Calculated properties

Compound; Symmetry; Case; Functional; Result
AgAu; P4/mmm, no. 123; -; DFT (PBEsol); "ρ 15.10 g/cm^3; mean NN distance 2.851 Å; mean nearest-neighbour (NN) distance of silver for a coordination number of 12 2.873 Å; mean nearest-neighbour (NN) distance of gold for a coordination number of 12 2.873 Å"
CdCl₄Zn; C2/m, no. 12; -; DFT-LDA; computed smallest direct gap 3.509 eV
Mg₃O₂S₂Zn; Cmmm, no. 65; -; DFT (PBEsol); formation enthalpy -1.53 eV per atom
rutile vanadium dioxide(100) surface; -; slab thickness = 9.1 Å; DFT (PBEsol); surface energy per unit area 0.71 J/m2